Computed values

## amorphous HfF4, ligand transfer F* + AlCl(CH3)2 → CH3* + AlFCl(CH3), which hands CH3 to a top Hf atom (originally bonded to 6 F), 1.39 nm² cell
r2SCAN+rVV10 results
remark: one site of one small amorphous model
qTS(F) of the reacting atom (Bader): -0.85 e
qTS(Hf) of the reacting atom (Bader): 2.79 e
qTS(Al) of the reacting atom (Bader): 2.48 e
qTS(C) of the reacting atom (Bader): -0.69 e